When V_O near the a-ZrO2/a-Al2O3 interface (0.9 Å deep in the a-Al2O3 layer measured from interface 1, bonded to 2 Al and 1 Zr) is calculated with TASK (remark: one site in one model; a metastable level in HSE06; includes a wider rearrangement of the stack; not converged with the cell's size; a lower structure may be missing; the same calculation in HSE06 missed its lab check), the transition level above valence band of amorphous ZrO2 (+2/+1) is 3.59 eV.

When GaAs in F-43m (under a constant hydrostatic tension of 2 GPa, in shear on (111) along [11-2], other stresses relaxed, stress and strain counted from the hydrostatic state) is calculated with r2SCAN meta-GGA, the true shear stress (at 21% shear strain) is 5.48 GPa, the true shear stress (at 24.5% shear strain) is 5.94 GPa, the true shear stress (at 28% shear strain) is 6.28 GPa, the true shear stress (at 31.5% shear strain) is 6.47 GPa, the true shear stress (at 35% shear strain) is 6.53 GPa and the true shear stress (at 38.5% shear strain) is 6.56 GPa.

We ran DD-PBE0 on HSE06 geometries on the (V_O + H_i) complex in zircon-type hafnium silicate (charge 0, spin 1/2, about Cs symmetry, nucleus: Si with 4 O at 1.62 Å, 7.27 Å from the atom with the most spin) (remark: this charge is never the stable one) and found that its net spin on the atom (in its Voronoi cell) is 0.003 electrons.

When the gas-phase dissociation MgH(iPr) → Mg(iPr) + H is calculated with r2SCAN-D4//ωB97X-D3(BJ) (remark: not checked against measurements), the bond dissociation energy at 0 K is 2.74 eV.

We ran r2SCAN-D4//ωB97X-D3(BJ) on gaseous Mo(EtCp)(CO)⁻ (triplet, anion of: carbonyl(ethylcyclopentadienyl)molybdenum) (remark: a ground state's spin is unsure) and found that its electronic energy of the quintet relative to the triplet is 0.02 eV.

We ran optB88-vdW on rev-vdW-DF2 geometries on an ordered monolayer of the sulfonic acid C6H6O3S (R-SO3H → RSO3* + H*, R = phenyl, H* on a surface anion) on anatase-type TiO2 with a clean exposed (101) plane (1-molecule cell, 2.58 molecules/nm²) (remark: this kind of calculation missed its lab check; such changes were mostly too negative) and found that its change in work function on coating (the step in the vacuum level, with no band bending) is -1.50 eV.

When the (P_Si + H_i) complex in beta-silicon nitride (total magnetization (μB): 0 for q = +2, 1 for q = +1, metastable minimum for q = +1) is calculated with HISS (remark: one charge is never the lowest (negative U); the pair isn't bound at some charges; this method missed its lab check), the transition level above valence band (+2/+1) is 4.81 eV and the transition level below conduction band (+2/+1) is 1.81 eV.

When gaseous Al(hfac)3 (hfac: hexafluoroacetylacetonato) is calculated with PBE0-D3(BJ), the dipole moment is 0.06 D, the HOMO energy is -8.38 eV, the calculated HOMO-LUMO gap is 4.88 eV, the zero-point energy is 540.5 kJ/mol, the standard entropy at 298 K is 923 J/(mol K) and the harmonic wavenumber of the strongest infrared band is 1246 cm-1.

When a Zn atom (bonded to 4 O; to 3 O without the defect; 3.47 Å from the defect) at an O vacancy holding one H (charge -1; as H on metal; the missing O was bonded to 1 In, 1 Ga and 2 Zn; nearest metals Zn at 1.9 Å, Zn at 2.1 Å, In at 2.7 Å, Ga at 2.7 Å and Zn at 3.1 Å) in InGaZnO4 with an amorphous structure is calculated with LAK on r2SCAN geometries (remark: such values missed their lab check; a learned potential made the glass; metals trap two of the electrons, and in HSE06 such forms are almost never as stable as charge +1), the quadrupole coupling C_Q of ⁶⁷Zn is 7.6 MHz.

When the reaction Hf(OCH3)3* + F* → Hf vacancy + HfF(OCH3)3(g) at a top Hf atom (originally bonded to 5 F and 1 O) on amorphous HfO2 (6.7 F nm⁻²) (1.19 nm² surface cell) is calculated with ωB97M-V//r2SCAN+rVV10 (remark: not checked against measurements; one patch of a glass that a learned potential made; the surface is metastable, as it has a lower form), the desorption energy of the etch product is 5.37 eV.

We ran HSE06 ΔSCF on r2SCAN+rVV10 geometries on a Cl atom (in Cl3Hf; bonded to Hf; Cl-Hf 2.32 Å) of the adsorbed product of the step HfCl4 → HfCl3* + Cl* on bare (111) surface of cubic bixbyite In2O3 (surface coverage 0.56 nm⁻²) (remark: not checked against measurements; the product may have lower forms) and found that its core-level Cl 2p3/2 binding-energy shift (relative to Cl bonded to Hf in gaseous HfCl4) is -2.48 eV.

When gaseous NH2Cl (name: chloroamine) is calculated with r2SCAN-D4//ωB97X-D3(BJ) (remark: not checked against measurements), the adiabatic ionization energy is 9.38 eV, the adiabatic electron affinity (the anion is in loosely held pieces) is 1.59 eV and the anion vertical detachment energy (the anion is in loosely held pieces) is 3.92 eV.

We ran r2SCAN meta-GGA on the self-trapped-hole peroxide state (q = +2) in a-In-Ga-Zn-O with In:Ga:Zn = 3:2:1 (average over sites at the VBM) (remark: a learned potential made the glass; not checked against measurements, and a related check on crystals missed) and found that its transition level below conduction band (+2/0) is 1.37 eV and its transition level above valence band (+2/0) is -0.01 eV.

We ran GGA-PBEsol on rock-salt MgO with 4 Be for Mg in 16 formula units (one quasi-random cell, (001) film at -1% biaxial strain, space group P1) (remark: not checked against measurements) and found that its lowest zone-center optical phonon (32-atom cell, no LO-TO splitting) is 170 cm-1 and its highest zone-center optical phonon (32-atom cell, no LO-TO splitting) is 959 cm-1.

We ran HISS on the (V_O + H_i) complex in ZnO (zinc oxide) (total magnetization (μB): 1 for q = +2, 0 for q = +1, metastable minimum for q = +1) (remark: one charge is never the lowest (negative U); the pair isn't bound at some charges; such values missed their lab check) and found that its emission width at 0 K (electron capture at charge +2) is 0.38 eV.

We ran r2SCAN meta-GGA on In2O3 (Ia-3) doped with scandium to 9.5×10²⁰ cm⁻³ (3.12% of the indium sites) (periodic array of neutral dopants, site beside 6 O, at the undoped r2SCAN lattice, site symmetry 2) (remark: not checked against measurements; another form is close in energy, and other methods may prefer it) and found that its mean nearest-neighbor distance of Sc is 2.148 Å, its shortest nearest-neighbor distance of Sc is 2.096 Å, its longest nearest-neighbor distance of Sc is 2.205 Å, its displacement of Sc from the lattice site is 0.00 Å, its mean nearest-neighbor distance of the replaced atom in the undoped host is 2.189 Å and its mean linear lattice strain if the cell were freed is -0.081 %.

When a perovskite cell of 4 SrTiO3 units with 1 of its titanium atoms replaced by hafnium ((001)-oriented film under +2% epitaxial strain, P1 symmetry, pseudocubic axes a ≤ b, monodomain at 0 K and fixed strain) is calculated with GGA-PBEsol (remark: the same calculation in r2SCAN+rVV10 missed its lab check; for one orientation of the dopants; seems to include a switch that may be irreversible; the cell is polar, so this may be a frozen ferroelectric's response; omits the quantum motion that keeps real SrTiO3 non-polar), the permittivity between fields of ±1 MV/cm (normal to the film) is 162, the polarization induced by 1 MV/cm (normal to the film, in the stiffer sense) is 5.10 μC/cm² and the energy density stored at 1 MV/cm (normal to the film, in the stiffer sense) is 2.35 J/cm³.

When an interstitial proton attached to O at the 180° domain wall lying in the (100) plane of the polar o-phase (Pca2₁) of Hf0.5Zr0.5O2 (tetragonal pattern: kept, polar layers: in register, cation order: alternating planes along c, defect charge: +1, position in nonpolar parent cell: (0.25, 0.75, 0.25), O site coordination: 3, wall area per defect: 51 Å²) is calculated with r2SCAN on r2SCAN+rVV10 geometries (remark: not checked against measurements; uncorrected for its images' field, which can attract the wall), the size of its energy difference between the two domains is 0.021 eV.

When the gas-phase reaction ReCp(CO)2(PMe3) → ReCp(CO)2 + PMe3 is calculated with CCSD(T)//PBE0-D3(BJ) (remark: not checked against measurements), the bond dissociation enthalpy at 298 K is 296.1 kJ/mol.

When breaking of the Ge–Si bond in the SiGe model compound Ge(SiH3)(OH)2-SiH3 by the HO2⁻ ion (its O–O bond remaining unbroken) under aqueous conditions (plus 3 explicit H2O, etchant conc. 1 M, proceeding associatively) is calculated with B3LYP-D4/C-PCM (remark: this method missed its lab check; ωB97M-V's barriers for Ge and SiGe are far above those from measured etch rates), the Gibbs energy rise at 25 °C (between the two points that set ωB97M-V's barrier) is 100.3 kJ/mol.

When V_O near the a-HfO2/a-In3GaZn2O8 interface (2.8 Å deep in the a-In3GaZn2O8 layer measured from interface 2, bonded to 3 In and 1 Zn) is calculated with HSE06 hybrid DFT (remark: one site in one model), the net spin moment (charge state 0) is 0.00 μB and the shortest distance across the vacancy, In-In (charge state 0) is 2.90 Å.

We ran harmonic transition-state theory on rev-vdW-DF2 on the reaction SiCl2* → SiCl* + Cl* on Cu(111) (remark: this method missed its lab check on barriers) and found that its log10 of the forward rate constant in s⁻¹ (200 °C) is 9.3, its log10 of the forward rate constant in s⁻¹ (300 °C) is 9.8, its log10 of the forward rate constant in s⁻¹ (400 °C) is 10.2, its log10 of the backward rate constant in s⁻¹ (300 °C, per site at unit coverages) is 9.6 and its log10 of the reaction probability per collision from the gas (300 °C) is 0.0.

When PdTeI in P42/mmc (r2SCAN-relaxed structure) is calculated with r2SCAN+SOC + Boltzmann transport with a constant relaxation time (remark: the same calculation in r2SCAN missed its lab check on Hall coefficients for a constant mean free path; without dispersion, so weakly bound layers or chains may lie too far apart; so anisotropic that a polycrystal's value can lie far from the mean; numerically unsure, as it hardly conducts in one direction), the ordinary weak-field Hall coefficient at 295 K (negative if electron-like) (field along a) is -1.57 ×10⁻¹⁰ m³/C, the ordinary weak-field Hall coefficient at 295 K (negative if electron-like) (field along c) is -147 ×10⁻¹⁰ m³/C and the ordinary weak-field Hall coefficient at 295 K (negative if electron-like) (averaged over directions) is -50.0 ×10⁻¹⁰ m³/C.

When Pd on Al's site in zinc-blende AlAs in F-43m is calculated with DD-RSH-CAM, the emission width at 300 K (electron capture at charge 0) is 0.24 eV.

When *MoOCl4 + *Zn → *MoOCl3 + *ZnCl on Mo(110) is calculated with harmonic transition-state theory on optB88-vdW//rev-vdW-DF2 (remark: the same calculation in rev-vdW-DF2 missed its lab check on barriers; only an estimate, as no saddle converged), the log10 of the forward rate constant in s⁻¹ (200 °C, per site at unit coverages) is 11.4, the log10 of the forward rate constant in s⁻¹ (300 °C, per site at unit coverages) is 11.6, the log10 of the forward rate constant in s⁻¹ (400 °C, per site at unit coverages) is 11.7 and the log10 of the backward rate constant in s⁻¹ (300 °C, per site at unit coverages) is 7.3.

When CH3CH(CH3)NC(CH3)NC(CH2)CH3 on the Co/Si-terminated (100) surface of CoSi is calculated with rev-vdW-DF2 (remark: this method missed its lab check), the formation energy (against CH4(g), NH3(g) and H2(g)) is 5.08 eV.

We ran ωB97X-D3(BJ) on gaseous Zn(NiPr2)⁻ (singlet, anion of: (diisopropylamido)zinc) and found that its zero-point energy is 5.230 eV.

When the (F_C + N_C) complex in 4H-silicon carbide in P63mc (4H polytype, charge +1, spin 1/2, on the hexagonal site of C and the quasi-cubic site of C, about C1 symmetry, nucleus: Si with 3 C at 1.87 to 1.98 Å, 3.21 Å from the atom with the most spin) is calculated with HSE06 hybrid DFT (remark: this charge is never the stable one; rough, as it's sensitive to the k-mesh; the isotropic part lacks core polarization), the principal ²⁹Si hyperfine value (smallest in size) is -105 MHz, the principal ²⁹Si hyperfine value (middle in size) is -108 MHz and the principal ²⁹Si hyperfine value (largest in size) is -138 MHz.

We ran PBEsol on r2SCAN+rVV10 geometries on a freestanding Hf0.5Zr0.5O2 membrane with (112) faces and 5 cation layers, derived from the tetragonal P42/nmc polymorph (orientation given in the axes of a 3.6 × 3.6 × 5.2 Å cell, Hf planes alternating with Zr planes, both faces clean) (remark: not checked against measurements) and found that its energy of the crystal that it was cut from relative to the bulk monoclinic (P21/c) phase is 106.6 meV per cation.

When aqueous-phase Si–N bond breaking by H2SO4 in silicon nitride modeled by the Si(NH2)3-N(SiH3)2 cluster (with 3 extra water molecules treated explicitly, 1 mol L⁻¹ preassembled etchant, via an associative pathway) is calculated with LC-ωPBE-D3(BJ)/SMD//B3LYP-D4 (remark: this method missed its lab check; the change with temperature is unreliable; probably overstates the barrier, as another protonated group would leave first; ωB97M-V's Si-N barriers are far below those from measured etch rates), the log10 of the Eyring rate per bond in s⁻¹ (80 °C, 1 mol/L of preassociated etchant) is 1.1 and the log10 of the Eyring rate per bond in s⁻¹ (160 °C, 1 mol/L of preassociated etchant) is 3.2.

We ran RPBE on r2SCAN+rVV10 geometries on lone Fe adatom on a suspended 1H-MoS2 sheet, one layer thick, with a 21.8° tilt boundary of pentagons and heptagons with S-S bonds (remark: not checked against measurements; leaving the opening costs more) and found that its barrier to pass through the sheet from its deepest site is 0.96 eV.

We ran r2SCAN + defect scattering theory on F_i in TiSi (titanium monosilicide) in Pnma (remark: not checked against measurements; only the initial slope, as a whole at.% may add far less) and found that its residual resistivity in the dilute limit (averaged over directions) is 37.5 μΩ cm per at.%, its residual resistivity in the dilute limit (along a) is 39.4 μΩ cm per at.%, its residual resistivity in the dilute limit (along b) is 37.4 μΩ cm per at.% and its residual resistivity in the dilute limit (along c) is 35.6 μΩ cm per at.%.